Computed values

Q: What does HSE06 on r2SCAN geometries give for an O atom (bonded to 1 In, 1 Ga and 2 Zn at 1.85 to 2.35 Å) in InGaZnO4 quenched into the amorphous state at 3 K ps⁻¹ (defect-free, quenched sample 7) (remark: such values missed their lab check; a learned potential made the glass)?
A: The ¹⁷O quadrupole coupling constant (C_Q) is -2.95 MHz.